Simulation summary

Al self-diffusion along the Σ3 (111)[1-10] symmetric tilt grain boundary in fcc Al | RPBE (remark: the same calculation in r2SCAN missed its lab check) | activation energy for Al vacancy migration along [1-10]: 0.56 eV | activation energy for Al vacancy migration along [11-2]: 0.56 eV | Al self-interstitial migration energy along [1-10]: 0.10 eV | Al self-interstitial migration energy along [11-2]: 0.10 eV